Within PET-MAD-S 1.6 (machine-learned potential), Ag3Bi2SbSe6 (P-3m1) is found to have an E_f of -0.28 eV atom⁻¹.
MoO6Te (Pmm2) was studied in DFT (r2SCAN) (remark: doubtful: it includes the strain energy of another functional's geometry), where its E_f equals -1.45 eV atom⁻¹.
Within DFT (LDA), YGaAl2O6 (R32) (R32 order with 0% unlike pairs) (remark: doubtful: it includes the strain energy of another functional's geometry) is found to have an E_f of -3.09 eV atom⁻¹.
ScAlO3 (R3c) was studied in RPBE (remark: doubtful: it includes the strain energy of another functional's geometry), where its E_f equals -3.03 eV atom⁻¹.
Within DFT (r2SCAN), ordered MoSSe0.5Te0.5 (P3m1) (remark: doubtful: it includes the strain energy of another functional's geometry) is found to have an E_f of -0.70 eV atom⁻¹.
ScYAl2N4 (P4/mmm) was studied in DFT (r2SCAN), where its E_f equals -1.38 eV atom⁻¹.
Cu3Mn2NiO6 (C2/m) was studied in PBE+U, where its E_f equals -1.39 eV atom⁻¹.
Within DFT (PBEsol), BiInSr (P6_3/mmc) is found to have an E_f of -0.53 eV atom⁻¹.
Within PBE+U, F2O2TlV (P2_1) is found to have an E_f of -2.38 eV atom⁻¹.
Hf3N8Si3 (R3) was studied in PET-OMAD-S (machine-learned potential), where its E_f equals -1.28 eV atom⁻¹.
Within DFT (PBEsol), C2NbSi (R3m) is found to have an E_f of 0.14 eV atom⁻¹.
Within PBE+D3(BJ), In5GaTe2Se4 (P3m1) is found to have an E_f of -0.39 eV atom⁻¹.